Simulation summary

crystal & symmetry & theory & mean current spin polarization ⟨P⟩ (e-ph scattering only) [%] & maximum spin polarization of the phonon-limited current over all directions [%] & magnitude of the average transport spin polarization (electron–phonon scattering only) [%] & ρ$_{ph}$(300 K) along the most conductive axis [micro-ohm cm] \\
\hline
Pt$_{17}$Co$_{12}$ & I$\bar{4}$3m, #217 & GGA-PBEsol & 92 & 92 & 92 & 27.85 \\
Fe7Ni5 & Cmmm & GGA-PBEsol & 98 & 98 & 98 & 3.54 \\
AlFe$_8$ & I4/mmm, #139 & GGA-PBEsol & 60 & 62 & 60 & 17.46 \\
ordered Fe$_7$Ga$_{0.5}$Al$_{0.5}$ & Cmmm, #65 & GGA-PBEsol & 51 & 63 & 51 & 24.06 \\
Co$_3$Mn & Cmmm, #65 & GGA-PBEsol & 78 & 82 & 78 & 18.65 \\
Ni$_6$FeMn & P$\bar{6}$m2, #187 & GGA-PBEsol & 80 & 85 & 80 & 5.14 \\
Co$_5$MnHf$_2$B$_2$ & P4/mbm, #127 & GGA-PBEsol & 51 & 82 & 51 & 8.78 \\
FeNi2 & I41/amd & GGA-PBEsol & 96 & 98 & 96 & 2.31 \\